Task: estimate the PBEsol on HSE06 geometries result for interstitial H (charge +1; 1.9 Å into the Si from the interface; nearest its centre are H at 0.0 Å, Si at 1.6 Å and Si at 1.7 Å) in a stack of SiO2 on Si(001) (model 2) (remark: atoms' shifts narrowly missed their lab check; one small model of the interface).
Answer: defect-induced Si 2p core-level binding-energy shift without final-state effects, for an individual atom 3.2 Å from the defect centre 0.47 eV, defect-induced Si 2p core-level binding-energy shift without final-state effects, for an individual atom 3.3 Å from the defect centre 0.38 eV, defect-induced O 1s core-level binding-energy shift without final-state effects, for an individual atom 3.3 Å from the defect centre 0.40 eV, defect-induced Si 2p core-level binding-energy shift without final-state effects, for an individual atom 3.4 Å from the defect centre 0.57 eV, defect-induced initial-state Si 2p binding-energy shift averaged over 2 atoms 3.6 Å from the defect center 0.39 eV and defect-induced Si 2p core-level binding-energy shift without final-state effects, for an individual atom 3.7 Å from the defect centre 0.50 eV